formula	system	method	remark	result
Cu diffusion along the coincidence interface of Al(111) with N-terminated TiN(111)	matched at 13:12 surface cells, rotated by 16.1°, TiN strained by -1.7% and -1.7%	RPBE	the same calculation in r2SCAN missed its lab check; an idealized interface; the clean interface may be only metastable	E_m(Cu_Al–V_Al) along [-101] 0.72 eV; E_m(Cu_Al–V_Al) along [1-21] 0.72 eV; E_m(Cu_i) along [-101], interstitial or interstitialcy 0.76 eV; E_m(Cu_i) along [1-21], interstitial or interstitialcy 0.76 eV
diffusion of Cu along the fcc Al Σ5 (310)[001] symmetric tilt GB	-	r2SCAN	this method missed its lab check	E_m(Cu_Al–V_Al) along [001] 0.72 eV; E_m(Cu_Al–V_Al) along [1-30] 0.87 eV; E_m(Cu_i) along [001], interstitial or interstitialcy 0.73 eV; E_m(Cu_i) along [1-30], interstitial or interstitialcy 1.40 eV